Computed values

Q: What does r2SCAN+rVV10 give for Sr4P in Fdd2?
A: The logarithmic derivative of the magnetic moment with respect to volume is -0.69 and the hydrostatic bulk modulus is 18.6 GPa.

Task: estimate the r2SCAN meta-GGA result for intermetallic Mn3Fe5 in Pmm2.
Answer: logarithmic derivative of the magnetic moment with respect to volume 0.84 and hydrostatic bulk modulus 108 GPa